## amorphous In-Ga-Zn-O (In:Ga:Zn = 10:1:1), O atom (bonded to 2 In and 1 Zn at 1.99 to 2.05 Å), pristine structure from quench run 2
HSE06 on r2SCAN geometries results
remark: such values missed their lab check; a learned potential made the glass
quadrupole coupling C_Q of ¹⁷O: 4.85 MHz